1. Au3SnSb2 (gold tin antimonide) (space group I4/mmm, #139), bismuth substitutional on tin, 1-in-5 replacement: PET-OMAD-S (machine-learned potential) ΔE_sub 0.26 eV
2. La7Zr (space group Fm-3m), Lu substituting for La (next to 12 La), 1 in 28: r2SCAN (remark: doubtful) ΔE_sub 0.12 eV
3. CdGePAs (space group Cc, #9), selenium substitutional on phosphorus, 1-in-8 replacement: AM05 (remark: doubtful: it includes the strain energy of another functional's geometry) ΔE_sub 0.13 eV
4. Cd2SeTe (space group P3m1), Cl substituting for Te, 1 in 9: HSE06 (remark: doubtful: it includes the strain energy of another functional's geometry) ΔE_sub 0.27 eV
5. ordered InTe0.4Se0.4S0.2 (space group R3m, #160), iodine substitutional on sulfur, 1-in-4 replacement: LDA (remark: doubtful: it includes the strain energy of another functional's geometry) ΔE_sub 0.41 eV
6. Ba2MnO3 (barium manganese oxide) (space group C2/c, #15), rubidium substitutional on barium (site 2 of 2), 1-in-8 replacement: HSE06 (remark: not the ground state) ΔE_sub 2.33 eV
7. La3SnO3 (space group P-1), S substituting for O (site 3 of 3), 1 in 12: HSE06 ΔE_sub 2.30 eV
8. SrPt2B (strontium platinum boride) (space group P3212, #153), carbon substitutional on boron, 1-in-9 replacement: HSE06 ΔE_sub 1.58 eV
9. CuIn2Bi2 (space group C2/c), Cd substituting for In, 1 in 12: SOGGA (remark: doubtful: it includes the strain energy of another functional's geometry) ΔE_sub 0.14 eV
10. MgAl2Se4 (magnesium aluminum selenide) (space group I-4, #82), iodine substitutional on selenium, 1-in-20 replacement: r2SCAN+rVV10 (remark: doubtful: it includes the strain energy of another functional's geometry) ΔE_sub 2.56 eV
11. zinc-blende boron monophosphide (space group F-43m, #216), copper substitutional on boron, 1-in-27 replacement: PBEsol ΔE_sub 3.03 eV
12. BaZn2 (space group Imma), Ca substituting for Ba, 1 in 8: HSE06 ΔE_sub -0.05 eV
13. ZrPt2S2Te4 (space group P3m1, #156), iodine substitutional on sulfur (site 2 of 2), 1-in-8 replacement: r2SCAN+rVV10 ΔE_sub 0.36 eV
14. InTeS (space group Cmcm, #63), bismuth substitutional on tellurium, 1-in-12 replacement: HSE06 ΔE_sub 0.36 eV
15. ordered Hg0.2Zn0.8Se0.2Te0.8 (space group R3m, #160), antimony substitutional on mercury, 1-in-4 replacement: r2SCAN+D3(BJ)-ATM ΔE_sub 1.73 eV
16. Pt3Al (space group I4/mcm), Ta substituting for Al, 1 in 8: HSE06 ΔE_sub -0.53 eV
17. SnGe3SeTe3 (space group Cm), Bi substituting for Ge (site 3 of 3), 1 in 18: r2SCAN (remark: doubtful) ΔE_sub 0.27 eV
18. thortveitite-type Sc2Ge2O7 (space group C2/m), Ni substituting for Ge, 1 in 8: PBEsol ΔE_sub 5.25 eV
19. RbZnInAs2 (space group C2/m), Cd substituting for Zn, 1 in 6: HSE06 ΔE_sub 0.23 eV
20. K2NaSbCl6 (space group R3, #146), strontium substitutional on potassium (site 2 of 2), 1-in-8 replacement: HSE06 (remark: doubtful: it includes the strain energy of another functional's geometry) ΔE_sub 0.09 eV
21. Heusler MgNi2Sb, lead substitutional on antimony, 1-in-8 replacement: r2SCAN ΔE_sub 0.81 eV
22. Ga5AlSb6 (gallium aluminum antimonide) (space group Pm, #6), tellurium substitutional on antimony (site 5 of 6), 1-in-12 replacement: HSE06 (remark: doubtful: it includes the strain energy of another functional's geometry) ΔE_sub 0.57 eV
23. Sc3GaCN (space group P-3m1), Ge substituting for Ga, 1 in 6: HSE06 ΔE_sub -0.49 eV
24. La2YNi (space group P4mm), Fe substituting for Ni, 1 in 8: BEEF-vdW (remark: doubtful: it includes the strain energy of another functional's geometry) ΔE_sub 1.21 eV
25. ordered Mg0.25Zn0.75Se0.75Te0.25 (space group R3m, #160), copper substitutional on zinc (site 3 of 3), 1-in-12 replacement: HSE06 (remark: doubtful: it includes the strain energy of another functional's geometry) ΔE_sub 1.32 eV
26. α-arsenic(III) telluride (space group C2/m, #12), lutetium substitutional on tellurium (site 3 of 3), 1-in-18 replacement: HSE06+D3(BJ) (remark: doubtful: it includes the strain energy of another functional's geometry) ΔE_sub -1.81 eV
27. Rh2Al5 intermetallic (space group P63/mmc, #194), silicon substitutional on aluminum (next to 8 Al and 4 Rh), 1-in-20 replacement: PBEsol ΔE_sub 0.65 eV
28. Pt3ZrTeSe7 (space group P3m1, #156), bromine substitutional on selenium (site 7 of 7), 1-in-21 replacement: r2SCAN+D3(BJ)+SOC (remark: doubtful: it includes the strain energy of another functional's geometry) ΔE_sub 0.58 eV
29. Ru5Ni intermetallic (space group R32, #155), cobalt substitutional on nickel, 1-in-4 replacement: PBEsol ΔE_sub -0.07 eV
30. NaInSb (sodium indium antimonide) (space group P1, #1), tellurium substitutional on antimony (8-fold site), 1-in-12 replacement: r2SCAN (remark: doubtful) ΔE_sub -0.33 eV
31. ZrPd5Zn4 (space group P4/mmm), In substituting for Zn (site 2 of 2), 1 in 16: PBEsol ΔE_sub 0.38 eV
32. V4Mo3 (space group R-3m), Ti substituting for V (site 1 of 2), 1 in 16: TM (remark: doubtful: it includes the strain energy of another functional's geometry) ΔE_sub 0.29 eV